At the r2SCAN+D3(BJ)-ATM level, Ba2 Ge1 O4 (Ama2) (remark: doubtful) shows a hole mass (harmonic mean over directions) of 1.933 m_e.
At the r2SCAN level, Ge5 Se5 Sn1 Te1 (P3m1) shows a hole mass (harmonic mean over directions) of 0.488 m_e.
According to PBEsol, Ga2 Hf1 N4 Zn1 (I-42m) (remark: doubtful: two programs disagree under PBEsol) has a hole mass (harmonic mean over directions) of 1.276 m_e.
At the mBEEF level, Ba1 Be2 P2 (I4/mmm) shows a hole mass (harmonic mean over directions) of 0.273 m_e.
At the TASK level, ordered In0.25Al0.75P0.75Sb0.25 (P3m1) shows a hole mass (harmonic mean over directions) of 0.307 m_e.
According to PBEsol+U, AgZnVSO3 (P1) (remark: doubtful) has a hole mass (harmonic mean over directions) of 1.639 m_e.
According to r2SCAN, Cu3In2AlO6 (C2/m) (remark: doubtful) has a hole mass (harmonic mean over directions) of 6.546 m_e.
According to r2SCAN+D3(BJ), Mo1 Re2 S4 Se1 Te1 (Cm) (remark: doubtful: the gap is so narrow that the bands may be inverted) has a hole mass (harmonic mean over directions) of 0.928 m_e.
At the r2SCAN level, RbAuSeS (Pmc21) (remark: doubtful) shows a hole mass (harmonic mean over directions) of 4.135 m_e.
At the r2SCAN level, Ag1 O2 Sc1 (P63/mmc) (biaxially strained by -0.5% in the (0001) plane) shows a hole mass (harmonic mean over directions) of 1.502 m_e, an energy relative to the unstrained cell of 0.745 meV/atom and a mean in-plane stress, positive in tension of -1.242 GPa.
At the PBEsol level, CsPbSb (R3m) shows a hole mass (harmonic mean over directions) of 0.242 m_e, a shear modulus (Hill average) of 10.00 GPa, a Young's modulus (Hill average) of 25.77 GPa, an elastic constant C11 of 34.00 GPa and an elastic constant C12 of 16.60 GPa.
At the HISS level, In2Sb2Te3Se3 (Pm) (remark: doubtful) shows a hole mass (harmonic mean over directions) of 0.338 m_e.
At the r2SCAN level, Pb7S2SeTe4 (R3m) shows a hole mass (harmonic mean over directions) of 0.183 m_e.
At the OFR2 level, AgH3N3C3O3Cl (R3m) (remark: doubtful) shows a hole mass (harmonic mean over directions) of 8.326 m_e.
According to mBJ, As3 P1 Te6 (Cm) (remark: doubtful) has a hole mass (harmonic mean over directions) of 0.178 m_e.
According to PBEsol, Cl6 Cs1 Mg1 Rh1 (P312) (remark: doubtful) has a hole mass (harmonic mean over directions) of 4.265 m_e.
At the EV93 level, Bi1 Ca1 Cl1 S2 (C2/m) shows a hole mass (harmonic mean over directions) of 2.003 m_e.
According to r2SCAN+D3(BJ), As1 Sb1 Se3 (C2/m) (remark: doubtful) has a hole mass (harmonic mean over directions) of 0.316 m_e.
At the PBEsol level, Br3 Cd1 Cl3 Rb1 Y1 (P1) (remark: doubtful) shows a hole mass (harmonic mean over directions) of 2.437 m_e.
According to r2SCAN, Zn4As2IBr (I-4) has a hole mass (harmonic mean over directions) of 0.621 m_e, a highest zone-centre vibration of the computed cell of 296.5 cm⁻¹ and an energy of mixing from Zn2AsBr and Zn2AsI in the I-42d structure of 4.898 meV/atom.
At the r2SCAN+rVV10 level, In3 O6 Sc1 (R3) (remark: doubtful) shows a hole mass (harmonic mean over directions) of 2.015 m_e.
At the r2SCAN level, I3 K1 Rb2 (P-3m1) shows a hole mass (harmonic mean over directions) of 1.187 m_e.
At the PBEsol level, ordered Ba0.5Sr0.5W0.5Mo0.5O4 (I-4) shows a hole mass (harmonic mean over directions) of 2.586 m_e, a shear modulus (Hill average) of 28.58 GPa, a Young's modulus (Hill average) of 74.98 GPa, an elastic constant C11 of 107.4 GPa, an elastic constant C12 of 58.95 GPa and an elastic constant C13 of 44.89 GPa.
According to PBEsol, As1 Cs1 Mg4 P2 (P4/mmm) has a hole mass (harmonic mean over directions) of 1.309 m_e, a shear modulus (Hill average) of 19.31 GPa, a Young's modulus (Hill average) of 47.72 GPa, an elastic constant C11 of 84.71 GPa and an elastic constant C12 of 14.66 GPa.
At the r2SCAN level, Cs1 Na2 P1 (R3m) shows a hole mass (harmonic mean over directions) of 0.809 m_e.
According to r2SCAN, Ga1 H4 Na1 (F-43m) has a hole mass (harmonic mean over directions) of 0.834 m_e.
At the r2SCAN level, Ba1 C1 Ca1 F2 O3 (P63/mmc) shows a hole mass (harmonic mean over directions) of 1.338 m_e.
At the r2SCAN level, ordered Cd0.25Mg0.75S0.75Se0.25 (Pmm2) shows a hole mass (harmonic mean over directions) of 0.641 m_e.
At the r2SCAN+D3(BJ) level, ordered YOI0.25Br0.75 (Cm) shows a hole mass (harmonic mean over directions) of 0.768 m_e, a highest zone-centre vibration of the computed cell of 522.2 cm⁻¹ and an energy of mixing from YOBr and YOI in the R-3m structure of 0.253 meV/atom.
At the LDA (VWN) level, Ag3Cl2At (Imm2) (remark: doubtful) shows a hole mass (harmonic mean over directions) of 0.450 m_e.
At the r2SCAN level, Cu6 Se8 Sn1 W1 (F-43m) shows a hole mass (harmonic mean over directions) of 0.262 m_e.
According to PBEsol, Y2In2Se3S3 (P1) (remark: doubtful) has a hole mass (harmonic mean over directions) of 0.946 m_e.